Within r2SCAN + SOC + Boltzmann transport with a constant relaxation time, BaPd2Bi2 [P21/m] (r2SCAN structure, axes b < a < c) (remark: the same calculation in r2SCAN missed its lab check on Hall coefficients for a constant mean free path; without dispersion, so weakly bound layers or chains may lie too far apart; so anisotropic that a polycrystal's value can lie far from the mean) is found to have a low-field ordinary Hall constant at 295 K, averaged over field directions (positive if hole-like) of 5.34 ×10⁻¹⁰ m³/C.
Zr₂InN [P6₃/mmc] (r²SCAN geometry) was studied in PBEsol + Boltzmann transport with a constant relaxation time (remark: the same calculation in r2SCAN missed its lab check on Hall coefficients for a constant mean free path), where its ordinary low-field Hall coefficient R_H for B ∥ a at 295 K (negative for electrons) equals -8.71 ×10⁻¹⁰ m³/C, its low-field ordinary Hall coefficient R_H at 295 K for B ∥ c equals -6.60 ×10⁻¹⁰ m³/C and its low-field ordinary Hall constant at 295 K, averaged over field directions (positive if hole-like) equals -8.01 ×10⁻¹⁰ m³/C.
Within HSE06 + Boltzmann transport with a constant relaxation time, BaAu₂ [P6/mmm] (r²SCAN geometry) (remark: the same calculation in r2SCAN missed its lab check on Hall coefficients for a constant mean free path) is found to have an ordinary low-field Hall coefficient R_H for B ∥ a at 295 K (negative for electrons) of -4.88 ×10⁻¹⁰ m³/C, a low-field ordinary Hall coefficient R_H at 295 K for B ∥ c of -1.74 ×10⁻¹⁰ m³/C and a low-field ordinary Hall constant at 295 K, averaged over field directions (positive if hole-like) of -3.84 ×10⁻¹⁰ m³/C.
Within r2SCAN + SOC + Boltzmann transport with a constant mean free path, ZrGa [I4₁/amd] (r²SCAN geometry) (remark: the same calculation in r2SCAN missed its lab check; the mean Hall coefficient's sign depends on the scattering that is assumed; so anisotropic that a polycrystal's value can lie far from the mean) is found to have an ordinary low-field Hall coefficient R_H for B ∥ a at 295 K (negative for electrons) of -0.180 ×10⁻¹⁰ m³/C, a low-field ordinary Hall coefficient R_H at 295 K for B ∥ c of 0.187 ×10⁻¹⁰ m³/C and a low-field ordinary Hall constant at 295 K, averaged over field directions (positive if hole-like) of -0.057 ×10⁻¹⁰ m³/C.
YIr₄B₄ [P4₂/n] (r²SCAN geometry) was studied in r2SCAN + Boltzmann transport with a constant relaxation time (remark: this method missed its lab check on Hall coefficients for a constant mean free path; so anisotropic that a polycrystal's value can lie far from the mean), where its ordinary low-field Hall coefficient R_H for B ∥ a at 295 K (negative for electrons) equals 5.42 ×10⁻¹⁰ m³/C, its low-field ordinary Hall coefficient R_H at 295 K for B ∥ c equals 3.68 ×10⁻¹⁰ m³/C and its low-field ordinary Hall constant at 295 K, averaged over field directions (positive if hole-like) equals 4.84 ×10⁻¹⁰ m³/C.
Within PBEsol + Boltzmann transport with a constant relaxation time, LaRu₂Ge₂ [I4/mmm] (r²SCAN geometry) (remark: the same calculation in r2SCAN missed its lab check on Hall coefficients for a constant mean free path; so anisotropic that a polycrystal's value can lie far from the mean) is found to have an ordinary low-field Hall coefficient R_H for B ∥ a at 295 K (negative for electrons) of 3.33 ×10⁻¹⁰ m³/C, a low-field ordinary Hall coefficient R_H at 295 K for B ∥ c of 4.66 ×10⁻¹⁰ m³/C and a low-field ordinary Hall constant at 295 K, averaged over field directions (positive if hole-like) of 3.77 ×10⁻¹⁰ m³/C.
Mg2Rh [I4/mmm] was studied in RPBE + Boltzmann transport with electron-phonon scattering (remark: the same calculation in r2SCAN missed its lab check on Hall coefficients for a constant mean free path), where its ordinary low-field Hall coefficient R_H for B ∥ a at 295 K (negative for electrons) equals 0.479 ×10⁻¹⁰ m³/C, its low-field ordinary Hall coefficient R_H at 295 K for B ∥ c equals 3.01 ×10⁻¹⁰ m³/C, its low-field ordinary Hall constant at 295 K, averaged over field directions (positive if hole-like) equals 1.32 ×10⁻¹⁰ m³/C and its 295 K Hall mobility calculated from directional means (phonon scattering only) equals 20 cm2/V·s.
Within PBEsol + Boltzmann transport with a constant relaxation time, ScPt2In [Fm-3m] (r2SCAN structure) (remark: the same calculation in r2SCAN missed its lab check on Hall coefficients for a constant mean free path; the lattice has imaginary phonons at 295 K in one or more functionals) is found to have an initial slope dρ_H/dB of the ordinary Hall resistivity at 295 K (negative if electron-like) of 0.399 ×10⁻¹⁰ m³/C.
Within r2SCAN + Boltzmann transport with a constant relaxation time, Nb₂B₃ [Cmcm] (r2SCAN cell and atomic positions, with b > a > c) (remark: this method missed its lab check on Hall coefficients for a constant mean free path) is found to have an ordinary low-field Hall coefficient R_H for B ∥ a at 295 K (negative for electrons) of -0.941 ×10⁻¹⁰ m³/C, an initial slope dρ_H/dB of the ordinary Hall resistivity for B ∥ b at 295 K (negative if electron-like) of -0.692 ×10⁻¹⁰ m³/C, a low-field ordinary Hall coefficient R_H at 295 K for B ∥ c of -2.34 ×10⁻¹⁰ m³/C and a low-field ordinary Hall constant at 295 K, averaged over field directions (positive if hole-like) of -1.32 ×10⁻¹⁰ m³/C.
Within PBEsol + Boltzmann transport with a constant relaxation time, BaPtSn₃ [I4mm] (r²SCAN geometry) (remark: the same calculation in r2SCAN missed its lab check on Hall coefficients for a constant mean free path) is found to have an ordinary low-field Hall coefficient R_H for B ∥ a at 295 K (negative for electrons) of 3.49 ×10⁻¹⁰ m³/C, a low-field ordinary Hall coefficient R_H at 295 K for B ∥ c of 7.25 ×10⁻¹⁰ m³/C and a low-field ordinary Hall constant at 295 K, averaged over field directions (positive if hole-like) of 4.75 ×10⁻¹⁰ m³/C.
Within r2SCAN + SOC + Boltzmann transport with a constant relaxation time, LaPd₂As₂ [I4/mmm] (r²SCAN geometry) (remark: the same calculation in r2SCAN missed its lab check on Hall coefficients for a constant mean free path) is found to have an ordinary low-field Hall coefficient R_H for B ∥ a at 295 K (negative for electrons) of 1.90 ×10⁻¹⁰ m³/C, a low-field ordinary Hall coefficient R_H at 295 K for B ∥ c of 0.680 ×10⁻¹⁰ m³/C and a low-field ordinary Hall constant at 295 K, averaged over field directions (positive if hole-like) of 1.49 ×10⁻¹⁰ m³/C.
Sc3Cu4Si4 [Immm] (r2SCAN structure, axes a < b < c) was studied in r2SCAN + Boltzmann transport with a constant mean free path (remark: this method missed its lab check; a component's sign depends on the scattering that is assumed; so anisotropic that a polycrystal's value can lie far from the mean), where its ordinary low-field Hall coefficient R_H for B ∥ a at 295 K (negative for electrons) equals 7.70 ×10⁻¹⁰ m³/C, its initial slope dρ_H/dB of the ordinary Hall resistivity for B ∥ b at 295 K (negative if electron-like) equals 1.20 ×10⁻¹⁰ m³/C, its low-field ordinary Hall coefficient R_H at 295 K for B ∥ c equals 12.5 ×10⁻¹⁰ m³/C and its low-field ordinary Hall constant at 295 K, averaged over field directions (positive if hole-like) equals 7.14 ×10⁻¹⁰ m³/C.
KNi2In9 [P6/mmm] (r2SCAN structure) was studied in r2SCAN + Boltzmann transport with a constant relaxation time (remark: this method missed its lab check on Hall coefficients for a constant mean free path; a component's sign depends on the scattering that is assumed), where its ordinary low-field Hall coefficient R_H for B ∥ a at 295 K (negative for electrons) equals 4.71 ×10⁻¹⁰ m³/C, its low-field ordinary Hall coefficient R_H at 295 K for B ∥ c equals 7.94 ×10⁻¹⁰ m³/C and its low-field ordinary Hall constant at 295 K, averaged over field directions (positive if hole-like) equals 5.79 ×10⁻¹⁰ m³/C.
Within HSE06 + Boltzmann transport with a constant mean free path, Rh3Te4 [C2/m] (r2SCAN structure, axes b < c < a) (remark: the same calculation in r2SCAN missed its lab check; a component's sign depends on the scattering that is assumed) is found to have a low-field ordinary Hall constant at 295 K, averaged over field directions (positive if hole-like) of 3.17 ×10⁻¹⁰ m³/C.
Within PBEsol + Boltzmann transport with a constant relaxation time, ZrCoP [Pnma] (relaxed using the r2SCAN functional, b the shortest axis and c the longest) (remark: the same calculation in r2SCAN missed its lab check on Hall coefficients for a constant mean free path) is found to have an ordinary low-field Hall coefficient R_H for B ∥ a at 295 K (negative for electrons) of -147 ×10⁻¹⁰ m³/C, an initial slope dρ_H/dB of the ordinary Hall resistivity for B ∥ b at 295 K (negative if electron-like) of 8.18 ×10⁻¹⁰ m³/C, a low-field ordinary Hall coefficient R_H at 295 K for B ∥ c of 92.6 ×10⁻¹⁰ m³/C and a low-field ordinary Hall constant at 295 K, averaged over field directions (positive if hole-like) of -15.6 ×10⁻¹⁰ m³/C.
SrPdAs [P63/mmc] (r2SCAN structure) was studied in r2SCAN + Boltzmann transport with a constant mean free path (remark: this method missed its lab check; so anisotropic that a polycrystal's value can lie far from the mean), where its ordinary low-field Hall coefficient R_H for B ∥ a at 295 K (negative for electrons) equals 8.78 ×10⁻¹⁰ m³/C, its low-field ordinary Hall coefficient R_H at 295 K for B ∥ c equals 4.88 ×10⁻¹⁰ m³/C and its low-field ordinary Hall constant at 295 K, averaged over field directions (positive if hole-like) equals 7.48 ×10⁻¹⁰ m³/C.